Relaxed structures from a DFT study of SiH3 adsorbed on Si-terminated IrSi(011) (axes b < a < c) precovered with 4.4 PF3 per nm²

They can include metastable forms and reference structures, such as a clean host or a free molecule. Learned potentials proposed many of the starting structures, and made any amorphous part.

A slab (F21H3Ir48P7Si49), relaxed in rev-vdW-DF2 with the first 48 atoms held:
128
Lattice="13.176 0 0 -5.5698 11.9409 0 0 0 22.5" pbc="T T F"
Si 6.923 2.416 6
Si -0.296 2.818 6
Si 2.237 5.401 6
Si 8.194 5.803 6
Si -2.449 8.386 6
Si 3.507 8.788 6
Si 6.04 11.371 6
Si -1.179 11.774 6
Ir 0.398 0.6 6.788
Ir 4.62 2.107 6.788
Ir 8.888 3.585 6.788
Ir -0.066 5.092 6.788
Ir 4.201 6.571 6.788
Ir 8.423 8.078 6.788
Ir -0.485 9.556 6.788
Ir 3.737 11.063 6.788
Ir 6.696 0.194 7.05
Ir 10.963 1.672 7.05
Ir 2.009 3.179 7.05
Ir 6.277 4.657 7.05
Ir -2.677 6.164 7.05
Ir 1.59 7.643 7.05
Ir 5.812 9.15 7.05
Ir -3.096 10.628 7.05
Si 2.703 0.961 7.837
Si 8.66 1.364 7.837
Si 11.193 3.947 7.837
Si 3.973 4.349 7.837
Si 6.506 6.932 7.837
Si -0.713 7.334 7.837
Si 1.82 9.917 7.837
Si 7.777 10.319 7.837
Si 12.434 0.724 8.916
Si 5.215 1.126 8.916
Si 7.747 3.709 8.916
Si 0.528 4.111 8.916
Si 3.061 6.694 8.916
Si 9.018 7.096 8.916
Si -1.625 9.68 8.916
Si 4.331 10.082 8.916
Ir 10.131 0.415 9.704
Ir 1.222 1.894 9.704
Ir 5.444 3.401 9.704
Ir 9.712 4.879 9.704
Ir 0.758 6.386 9.704
Ir 5.025 7.864 9.704
Ir -3.929 9.371 9.704
Ir 0.339 10.849 9.704
Ir 7.537 1.492 9.903
Ir 2.851 4.48 9.897
Ir 7.105 5.963 9.898
Ir -1.843 7.495 9.895
Ir 2.412 8.946 9.902
Ir 6.646 10.447 9.901
Ir -2.269 11.933 9.894
Ir -1.362 3.014 9.955
Si -1.187 5.3 10.629
Si 3.579 2.222 10.748
Si 9.446 2.675 10.793
Si 4.776 5.66 10.753
Si 7.355 8.205 10.762
Si 0.092 8.652 10.768
Si 2.665 11.19 10.771
Si -4.594 11.607 10.753
Si 0.047 1.976 11.839
Si 6.167 2.424 11.848
Si 1.49 5.4 11.814
Si 3.839 8.093 11.843
Si -0.833 11.07 11.843
Si 8.536 5.048 11.872
Si -3.242 8.379 11.857
Si 5.263 11.372 11.855
Ir 2.179 3.166 12.44
Ir 6.859 0.229 12.518
Ir 10.906 1.779 12.502
Ir 6.234 4.823 12.483
Ir -2.552 6.168 12.452
Ir 1.557 7.774 12.51
Ir 5.97 9.184 12.499
Ir -3.123 10.772 12.474
Ir -0.526 4.138 12.708
Ir 4.191 1.25 13.204
Ir 8.326 2.845 13.187
Ir 3.595 5.779 13.203
Si -0.314 6.504 13.226
Ir 7.968 7.219 13.184
Ir -1.058 8.782 13.159
Ir 3.295 10.201 13.194
Ir 7.435 11.77 13.222
Si 9.099 0.593 13.349
Si 4.408 3.574 13.321
Si 5.609 6.998 13.343
Si 0.947 9.976 13.335
Si 1.855 1.007 13.35
Si 8.21 9.549 13.356
Si 10.382 4.012 13.528
Si -0.689 3.947 15.035
H 10.822 4 15.186
P 7.803 2.697 15.333
P 2.91 5.603 15.288
P 8.04 6.732 15.334
P -1.582 8.696 15.303
P 3.431 9.65 15.33
P 4.255 0.793 15.36
P 6.894 11.815 15.354
H -0.377 2.706 15.784
F 2.147 4.293 15.774
F 11.271 0.736 15.933
F 6.371 3.02 15.917
H -0.49 5.118 15.934
F 4.316 8.458 15.885
F -3.016 9.039 15.879
F 7.016 5.699 15.958
F 1.915 6.631 15.953
F -2.351 11.718 15.991
F 5.541 0.276 16.103
F 8.018 1.31 16.075
F 9.339 6.207 16.056
F -1.371 7.347 16.106
F 2.095 9.286 16.099
F 6.579 10.475 16.127
F 0.404 0.399 16.343
F 3.915 1.997 16.324
F 7.712 7.914 16.325
F -0.737 9.595 16.283
F 8.641 3.547 16.367
F 4.01 5.612 16.416
F 3.904 10.75 16.35

A slab (F21H3Ir48P7Si49), relaxed in rev-vdW-DF2 with the first 48 atoms held:
128
Lattice="13.176 0 0 -5.5698 11.9409 0 0 0 22.5" pbc="T T F"
Si 6.923 2.416 6
Si -0.296 2.818 6
Si 2.237 5.401 6
Si 8.194 5.803 6
Si -2.449 8.386 6
Si 3.507 8.788 6
Si 6.04 11.371 6
Si -1.179 11.774 6
Ir 0.398 0.6 6.788
Ir 4.62 2.107 6.788
Ir 8.888 3.585 6.788
Ir -0.066 5.092 6.788
Ir 4.201 6.571 6.788
Ir 8.423 8.078 6.788
Ir -0.485 9.556 6.788
Ir 3.737 11.063 6.788
Ir 6.696 0.194 7.05
Ir 10.963 1.672 7.05
Ir 2.009 3.179 7.05
Ir 6.277 4.657 7.05
Ir -2.677 6.164 7.05
Ir 1.59 7.643 7.05
Ir 5.812 9.15 7.05
Ir -3.096 10.628 7.05
Si 2.703 0.961 7.837
Si 8.66 1.364 7.837
Si 11.193 3.947 7.837
Si 3.973 4.349 7.837
Si 6.506 6.932 7.837
Si -0.713 7.334 7.837
Si 1.82 9.917 7.837
Si 7.777 10.319 7.837
Si 12.434 0.724 8.916
Si 5.215 1.126 8.916
Si 7.747 3.709 8.916
Si 0.528 4.111 8.916
Si 3.061 6.694 8.916
Si 9.018 7.096 8.916
Si -1.625 9.68 8.916
Si 4.331 10.082 8.916
Ir 10.131 0.415 9.704
Ir 1.222 1.894 9.704
Ir 5.444 3.401 9.704
Ir 9.712 4.879 9.704
Ir 0.758 6.386 9.704
Ir 5.025 7.864 9.704
Ir -3.929 9.371 9.704
Ir 0.339 10.849 9.704
Ir 7.535 1.493 9.899
Ir 2.85 4.485 9.903
Ir 7.103 5.965 9.898
Ir -1.843 7.498 9.9
Ir 2.412 8.947 9.908
Ir 6.65 10.448 9.9
Ir -2.268 11.935 9.901
Ir -1.358 3.023 9.965
Si -1.184 5.315 10.646
Si 3.574 2.232 10.755
Si 9.446 2.676 10.775
Si 4.769 5.664 10.772
Si 7.362 8.207 10.767
Si 0.104 8.637 10.785
Si 2.659 11.191 10.759
Si -4.582 11.597 10.754
Si 0.06 1.973 11.826
Si 6.16 2.439 11.85
Si 1.468 5.432 11.837
Si 5.262 11.368 11.844
Si 8.534 5.095 11.852
Si 3.84 8.092 11.856
Si -3.231 8.403 11.87
Si -0.829 11.062 11.851
Ir 6.856 0.232 12.501
Ir 10.91 1.783 12.499
Ir 2.183 3.194 12.465
Ir 6.243 4.84 12.499
Ir -2.523 6.187 12.496
Ir 5.983 9.192 12.498
Ir -3.115 10.786 12.513
Ir 1.566 7.785 12.555
Ir -0.526 4.125 12.678
Ir 4.209 1.276 13.187
Ir 8.308 2.842 13.173
Ir 8.001 7.245 13.191
Ir -1.053 8.783 13.169
Ir 3.304 10.216 13.188
Ir 7.441 11.795 13.192
Si 9.082 0.603 13.324
Si 1.874 1.021 13.341
Si 4.399 3.607 13.313
Si 10.351 4.008 13.338
Ir 3.616 5.83 13.251
Si 5.642 7.012 13.337
Si -0.292 6.509 13.407
Si 8.211 9.575 13.393
Si 0.96 9.982 13.36
Si -0.275 4.404 14.976
H -0.09 6.067 15.025
P 12.424 0.238 15.27
P 4.335 0.819 15.341
P 7.903 2.74 15.345
P 8.151 6.787 15.344
P -1.5 8.734 15.327
P 3.555 9.767 15.328
P 3.237 5.711 15.43
F 10.946 0.303 15.833
H 0.901 3.986 15.771
H -1.49 4.427 15.849
F -0.285 1.633 15.877
F 7.41 1.397 16.017
F 9.098 5.686 15.963
F -2.024 7.414 16.029
F 2.705 8.635 16.019
F 4.958 9.396 15.956
F -2.485 9.741 16.031
F -0.356 11.6 15.956
F 2.991 0.506 16.129
F 6.921 3.723 16.088
F 3.334 4.295 16.145
F 6.85 6.393 16.146
F 1.941 6.207 16.19
F 4.814 1.972 16.3
F 9.162 2.946 16.282
F 8.554 7.992 16.282
F -0.256 8.935 16.282
F 3.16 10.907 16.341
F 4.275 6.447 16.357
F 7.459 11.272 16.413

A slab (F21H3Ir48P7Si49), relaxed in rev-vdW-DF2 with the first 48 atoms held:
128
Lattice="13.176 0 0 -5.5698 11.9409 0 0 0 22.5" pbc="T T F"
Si 6.923 2.416 6
Si -0.296 2.818 6
Si 2.237 5.401 6
Si 8.194 5.803 6
Si -2.449 8.386 6
Si 3.507 8.788 6
Si 6.04 11.371 6
Si -1.179 11.774 6
Ir 0.398 0.6 6.788
Ir 4.62 2.107 6.788
Ir 8.888 3.585 6.788
Ir -0.066 5.092 6.788
Ir 4.201 6.571 6.788
Ir 8.423 8.078 6.788
Ir -0.485 9.556 6.788
Ir 3.737 11.063 6.788
Ir 6.696 0.194 7.05
Ir 10.963 1.672 7.05
Ir 2.009 3.179 7.05
Ir 6.277 4.657 7.05
Ir -2.677 6.164 7.05
Ir 1.59 7.643 7.05
Ir 5.812 9.15 7.05
Ir -3.096 10.628 7.05
Si 2.703 0.961 7.837
Si 8.66 1.364 7.837
Si 11.193 3.947 7.837
Si 3.973 4.349 7.837
Si 6.506 6.932 7.837
Si -0.713 7.334 7.837
Si 1.82 9.917 7.837
Si 7.777 10.319 7.837
Si 12.434 0.724 8.916
Si 5.215 1.126 8.916
Si 7.747 3.709 8.916
Si 0.528 4.111 8.916
Si 3.061 6.694 8.916
Si 9.018 7.096 8.916
Si -1.625 9.68 8.916
Si 4.331 10.082 8.916
Ir 10.131 0.415 9.704
Ir 1.222 1.894 9.704
Ir 5.444 3.401 9.704
Ir 9.712 4.879 9.704
Ir 0.758 6.386 9.704
Ir 5.025 7.864 9.704
Ir -3.929 9.371 9.704
Ir 0.339 10.849 9.704
Ir 7.538 1.496 9.887
Ir -1.388 2.989 9.905
Ir 2.848 4.481 9.894
Ir 7.086 5.952 9.936
Ir -1.837 7.466 9.911
Ir 2.421 8.955 9.898
Ir 6.652 10.454 9.896
Ir -2.272 11.939 9.894
Si 3.55 2.24 10.753
Si 9.463 2.685 10.758
Si -1.143 5.236 10.792
Si 4.763 5.672 10.792
Si 7.366 8.209 10.792
Si 0.094 8.646 10.766
Si 2.688 11.193 10.758
Si -4.599 11.639 10.766
Si 6.161 2.456 11.808
Si 8.566 5.267 11.822
Si 1.484 5.452 11.839
Si 3.89 8.132 11.844
Si -0.819 11.106 11.844
Si 5.289 11.424 11.839
Si 0.058 2.157 11.854
Si -3.191 8.447 11.866
Ir 6.883 0.253 12.454
Ir 10.959 1.856 12.529
Ir 2.183 3.264 12.481
Ir 1.609 7.829 12.498
Ir 6.006 9.241 12.494
Ir -3.095 10.847 12.501
Ir -2.515 6.263 12.577
Ir 6.358 4.82 12.68
Ir 8.344 2.809 13.072
Ir 4.205 1.302 13.195
Ir -0.502 4.29 13.191
Ir 3.697 5.856 13.178
Ir -1.023 8.838 13.194
Ir 3.323 10.24 13.218
Ir 7.451 11.836 13.202
Si 4.397 3.616 13.287
Si 10.309 4.059 13.342
Si -0.234 6.612 13.343
Si 0.983 10.024 13.314
Si 9.131 0.611 13.362
Si 1.859 1.084 13.367
Si 5.682 7.089 13.391
Ir 8.024 7.331 13.357
Si 8.247 9.63 13.351
H 7.804 2.345 14.633
Si 7.084 3.954 14.787
P 4.462 0.884 15.345
P 3.109 5.712 15.316
P 6.907 11.762 15.335
P -0.453 3.819 15.353
P -1.472 8.78 15.351
P 3.409 9.748 15.368
P 8.063 7.16 15.569
H 6.016 3.376 15.659
H 8.052 4.59 15.708
F 2.547 4.347 15.88
F 6.289 10.45 15.949
F 5.846 0.443 15.968
F 11.468 0.833 15.999
F 0.398 2.653 15.995
F 2.049 6.668 15.978
F 4.349 8.641 15.995
F -2.839 9.25 15.969
F 11.343 3.502 16.075
F -1.356 7.403 16.121
F 2.083 9.305 16.105
F -2.033 11.772 16.069
F 4.159 2.07 16.345
F -0.024 4.962 16.346
F -0.524 9.593 16.31
F 4.25 5.884 16.389
F 6.837 6.515 16.351
F 9.236 6.518 16.407
F 7.985 8.524 16.359
F 3.74 10.934 16.355
F -5.086 11.911 16.366

A slab (F21H3Ir48P7Si49), relaxed in rev-vdW-DF2 with the first 48 atoms held:
128
Lattice="13.176 0 0 -5.5698 11.9409 0 0 0 22.5" pbc="T T F"
Si 6.923 2.416 6
Si -0.296 2.818 6
Si 2.237 5.401 6
Si 8.194 5.803 6
Si -2.449 8.386 6
Si 3.507 8.788 6
Si 6.04 11.371 6
Si -1.179 11.774 6
Ir 0.398 0.6 6.788
Ir 4.62 2.107 6.788
Ir 8.888 3.585 6.788
Ir -0.066 5.092 6.788
Ir 4.201 6.571 6.788
Ir 8.423 8.078 6.788
Ir -0.485 9.556 6.788
Ir 3.737 11.063 6.788
Ir 6.696 0.194 7.05
Ir 10.963 1.672 7.05
Ir 2.009 3.179 7.05
Ir 6.277 4.657 7.05
Ir -2.677 6.164 7.05
Ir 1.59 7.643 7.05
Ir 5.812 9.15 7.05
Ir -3.096 10.628 7.05
Si 2.703 0.961 7.837
Si 8.66 1.364 7.837
Si 11.193 3.947 7.837
Si 3.973 4.349 7.837
Si 6.506 6.932 7.837
Si -0.713 7.334 7.837
Si 1.82 9.917 7.837
Si 7.777 10.319 7.837
Si 12.434 0.724 8.916
Si 5.215 1.126 8.916
Si 7.747 3.709 8.916
Si 0.528 4.111 8.916
Si 3.061 6.694 8.916
Si 9.018 7.096 8.916
Si -1.625 9.68 8.916
Si 4.331 10.082 8.916
Ir 10.131 0.415 9.704
Ir 1.222 1.894 9.704
Ir 5.444 3.401 9.704
Ir 9.712 4.879 9.704
Ir 0.758 6.386 9.704
Ir 5.025 7.864 9.704
Ir -3.929 9.371 9.704
Ir 0.339 10.849 9.704
Ir 7.537 1.493 9.901
Ir 2.852 4.481 9.899
Ir 7.103 5.963 9.9
Ir -1.842 7.497 9.892
Ir 2.411 8.945 9.9
Ir 6.647 10.448 9.901
Ir -2.27 11.933 9.895
Ir -1.362 3.013 9.954
Si -1.184 5.299 10.626
Si 3.579 2.222 10.748
Si 9.447 2.675 10.793
Si 4.777 5.659 10.757
Si 7.355 8.206 10.764
Si 0.091 8.652 10.768
Si 2.667 11.189 10.767
Si -4.594 11.607 10.756
Si 0.047 1.978 11.842
Si 6.168 2.429 11.849
Si 1.49 5.4 11.816
Si 3.833 8.1 11.84
Si -0.837 11.067 11.841
Si 8.529 5.05 11.871
Si -3.245 8.383 11.858
Si 5.262 11.379 11.855
Ir 2.178 3.164 12.44
Ir -2.557 6.17 12.432
Ir 6.858 0.229 12.502
Ir 10.907 1.787 12.506
Ir 6.232 4.824 12.498
Ir 1.554 7.78 12.505
Ir 5.963 9.188 12.495
Ir -3.125 10.774 12.481
Ir -0.528 4.143 12.71
Ir 4.194 1.248 13.2
Ir 8.325 2.843 13.194
Ir 3.588 5.776 13.207
Si -0.319 6.507 13.223
Ir 7.964 7.226 13.188
Ir -1.064 8.775 13.172
Ir 3.29 10.205 13.199
Ir 7.433 11.774 13.226
Si 9.095 0.596 13.349
Si 4.408 3.573 13.329
Si 5.598 7.002 13.334
Si 0.941 9.977 13.34
Si 1.854 1.009 13.358
Si 8.205 9.553 13.356
Si 10.374 4.023 13.519
Si -0.718 3.998 15.041
H 10.799 4.055 15.176
P 4.314 0.742 15.341
P 7.826 2.693 15.345
P 2.882 5.589 15.284
P 7.981 6.753 15.346
P -1.64 8.643 15.298
P 3.433 9.656 15.333
P 6.851 11.816 15.348
H -0.417 2.779 15.835
F 2.155 4.251 15.761
F 11.203 0.721 15.893
H -0.534 5.206 15.905
F 1.837 6.583 15.925
F -2.209 7.286 15.885
F 4.368 8.506 15.892
F -2.706 9.61 15.943
F -0.339 11.543 15.94
F 7.331 1.315 15.953
F 6.772 3.631 16.045
F 8.853 5.622 16.022
F 6.609 6.381 16.049
F 2.989 0.343 16.108
F 2.118 9.228 16.097
F 6.535 10.464 16.107
F 4.716 1.905 16.328
F 8.346 7.929 16.331
F 0.314 0.415 16.374
F 9.004 2.898 16.38
F 3.949 5.637 16.439
F -0.511 8.831 16.377
F 3.842 10.784 16.353

A slab (F21H3Ir48P7Si49), relaxed in rev-vdW-DF2 with the first 48 atoms held:
128
Lattice="13.176 0 0 -5.5698 11.9409 0 0 0 22.5" pbc="T T F"
Si 6.923 2.416 6
Si -0.296 2.818 6
Si 2.237 5.401 6
Si 8.194 5.803 6
Si -2.449 8.386 6
Si 3.507 8.788 6
Si 6.04 11.371 6
Si -1.179 11.774 6
Ir 0.398 0.6 6.788
Ir 4.62 2.107 6.788
Ir 8.888 3.585 6.788
Ir -0.066 5.092 6.788
Ir 4.201 6.571 6.788
Ir 8.423 8.078 6.788
Ir -0.485 9.556 6.788
Ir 3.737 11.063 6.788
Ir 6.696 0.194 7.05
Ir 10.963 1.672 7.05
Ir 2.009 3.179 7.05
Ir 6.277 4.657 7.05
Ir -2.677 6.164 7.05
Ir 1.59 7.643 7.05
Ir 5.812 9.15 7.05
Ir -3.096 10.628 7.05
Si 2.703 0.961 7.837
Si 8.66 1.364 7.837
Si 11.193 3.947 7.837
Si 3.973 4.349 7.837
Si 6.506 6.932 7.837
Si -0.713 7.334 7.837
Si 1.82 9.917 7.837
Si 7.777 10.319 7.837
Si 12.434 0.724 8.916
Si 5.215 1.126 8.916
Si 7.747 3.709 8.916
Si 0.528 4.111 8.916
Si 3.061 6.694 8.916
Si 9.018 7.096 8.916
Si -1.625 9.68 8.916
Si 4.331 10.082 8.916
Ir 10.131 0.415 9.704
Ir 1.222 1.894 9.704
Ir 5.444 3.401 9.704
Ir 9.712 4.879 9.704
Ir 0.758 6.386 9.704
Ir 5.025 7.864 9.704
Ir -3.929 9.371 9.704
Ir 0.339 10.849 9.704
Ir 7.541 1.505 9.905
Ir -1.389 2.984 9.904
Ir 2.856 4.486 9.9
Ir 7.096 5.96 9.902
Ir -1.835 7.475 9.896
Ir 2.418 8.963 9.901
Ir 6.651 10.443 9.913
Ir -2.269 11.939 9.899
Si 3.569 2.24 10.769
Si 9.465 2.675 10.785
Si -1.145 5.232 10.755
Si 4.783 5.652 10.767
Si 7.375 8.2 10.77
Si 0.081 8.661 10.768
Si 2.67 11.205 10.77
Si -4.595 11.632 10.789
Si 8.526 5.151 11.845
Si 1.439 5.422 11.827
Si 3.863 8.099 11.812
Si -3.2 8.454 11.842
Si 5.365 11.479 11.806
Si 0.063 2.151 11.853
Si 6.175 2.456 11.866
Si -0.798 11.11 11.852
Ir 6.915 0.243 12.506
Ir 10.967 1.858 12.538
Ir 2.185 3.244 12.489
Ir 6.257 4.847 12.54
Ir -2.528 6.258 12.481
Ir 1.577 7.838 12.474
Ir 5.955 9.283 12.538
Ir -3.081 10.83 12.52
Ir 3.597 5.829 13.104
Ir 4.222 1.293 13.195
Ir 8.335 2.824 13.206
Ir -0.52 4.283 13.167
Ir 7.965 7.309 13.188
Ir -1.034 8.839 13.218
Si 1.875 1.081 13.342
Si 10.311 4.071 13.327
Si -0.287 6.612 13.296
Ir 7.484 11.841 13.28
Si 9.158 0.594 13.413
Si 4.422 3.623 13.369
Si 5.625 7.024 13.434
Si 8.275 9.619 13.374
Si 0.991 10.003 13.352
Ir 3.342 10.215 13.356
Si 4.973 9.241 14.667
H 5.096 7.639 14.919
H 2.768 10.069 14.877
P 2.888 6 15.198
P 4.348 0.809 15.345
P -0.425 3.799 15.32
P 8.183 6.781 15.326
P 7.866 2.731 15.358
P -1.43 8.725 15.385
P 7.145 11.802 15.466
F 1.363 6.049 15.641
F 11.81 2.679 15.913
F 9.121 5.625 15.856
F 7.394 1.37 16.016
F 0.917 3.386 16.038
F -1.92 7.377 16.044
H 5.428 9.534 16.047
F -0.291 11.628 15.952
F 3.025 0.408 16.114
F 6.828 3.685 16.057
F 3.287 7.258 16.084
F -2.408 9.695 16.147
F 11.306 0.053 16.169
F 3.362 4.903 16.236
F 6.897 6.374 16.166
F 4.746 1.981 16.322
F 9.073 2.976 16.344
F -0.873 4.92 16.331
F 8.656 7.915 16.31
F -0.163 8.918 16.313
F 7.587 10.487 16.25
F 0.369 0.834 16.38

A slab (F21Ir48P7Si48), relaxed in rev-vdW-DF2 with the first 48 atoms held:
124
Lattice="13.176 0 0 -5.5698 11.9409 0 0 0 22.5" pbc="T T F"
Si 6.923 2.416 6
Si -0.296 2.818 6
Si 2.237 5.401 6
Si 8.194 5.803 6
Si -2.449 8.386 6
Si 3.507 8.788 6
Si 6.04 11.371 6
Si -1.179 11.774 6
Ir 0.398 0.6 6.788
Ir 4.62 2.107 6.788
Ir 8.888 3.585 6.788
Ir -0.066 5.092 6.788
Ir 4.201 6.571 6.788
Ir 8.423 8.078 6.788
Ir -0.485 9.556 6.788
Ir 3.737 11.063 6.788
Ir 6.696 0.194 7.05
Ir 10.963 1.672 7.05
Ir 2.009 3.179 7.05
Ir 6.277 4.657 7.05
Ir -2.677 6.164 7.05
Ir 1.59 7.643 7.05
Ir 5.812 9.15 7.05
Ir -3.096 10.628 7.05
Si 2.703 0.961 7.837
Si 8.66 1.364 7.837
Si 11.193 3.947 7.837
Si 3.973 4.349 7.837
Si 6.506 6.932 7.837
Si -0.713 7.334 7.837
Si 1.82 9.917 7.837
Si 7.777 10.319 7.837
Si 12.434 0.724 8.916
Si 5.215 1.126 8.916
Si 7.747 3.709 8.916
Si 0.528 4.111 8.916
Si 3.061 6.694 8.916
Si 9.018 7.096 8.916
Si -1.625 9.68 8.916
Si 4.331 10.082 8.916
Ir 10.131 0.415 9.704
Ir 1.222 1.894 9.704
Ir 5.444 3.401 9.704
Ir 9.712 4.879 9.704
Ir 0.758 6.386 9.704
Ir 5.025 7.864 9.704
Ir -3.929 9.371 9.704
Ir 0.339 10.849 9.704
Ir 7.537 1.5 9.891
Ir -1.379 2.985 9.911
Ir 2.845 4.485 9.903
Ir 7.105 5.975 9.908
Ir -1.839 7.465 9.898
Ir 2.416 8.952 9.897
Ir 6.65 10.46 9.901
Ir -2.272 11.939 9.898
Si 9.508 2.652 10.707
Si 3.535 2.245 10.765
Si -1.131 5.233 10.781
Si 4.763 5.67 10.762
Si 7.355 8.222 10.767
Si 0.088 8.641 10.766
Si 2.692 11.192 10.76
Si -4.602 11.64 10.776
Si 6.102 2.455 11.834
Si 8.553 5.18 11.828
Si 3.864 8.125 11.849
Si -3.195 8.432 11.845
Si -0.839 11.11 11.845
Si 0.074 2.141 11.877
Si 1.46 5.438 11.86
Si 5.266 11.426 11.873
Ir 6.863 0.254 12.459
Ir 2.185 3.248 12.52
Ir 6.247 4.854 12.492
Ir -2.501 6.254 12.516
Ir 1.57 7.833 12.505
Ir 6.002 9.222 12.504
Ir -3.107 10.823 12.5
Ir 10.975 1.837 12.573
Ir 8.326 2.872 12.748
Ir 4.217 1.309 13.211
Ir -0.506 4.282 13.194
Ir 3.636 5.854 13.201
Ir 7.991 7.229 13.232
Ir -1.054 8.839 13.217
Ir 3.316 10.257 13.152
Ir 7.461 11.805 13.21
Si 4.422 3.638 13.347
Si 10.285 4.044 13.307
Si 5.648 7.045 13.349
Si 0.962 10.024 13.319
Si 9.065 0.684 13.375
Si 1.875 1.057 13.396
Si -0.27 6.614 13.373
Si 8.238 9.566 13.352
P 4.766 0.959 15.317
P -0.449 3.792 15.349
P 3.1 5.754 15.339
P 8.166 6.446 15.294
P -1.715 8.872 15.32
P 3.429 9.795 15.314
P 7.032 11.671 15.372
F 5.978 0.063 15.796
F 9.35 5.508 15.767
F -3.051 9.571 15.803
F 7.004 5.565 15.899
F 4.343 8.662 15.931
F 0.47 2.67 15.975
F 2.599 4.389 15.964
F 2.027 6.699 15.999
F 6.559 10.304 16.015
F 11.587 0.678 16.111
F 5.181 2.26 16.119
F 11.381 3.381 16.075
F -1.921 7.508 16.096
F 2.101 9.423 16.094
F 3.695 0.416 16.341
F -0.077 4.959 16.342
F 3.86 10.97 16.276
F -4.906 11.895 16.326
F 4.263 5.998 16.372
F -0.756 9.546 16.37
F 8.253 7.501 16.459
